Calculations on SO2Cl2 [Fdd2, No. 43] (at p = 2 GPa) with HSE06+D3 yield an average electron effective mass of 1.51 m_0.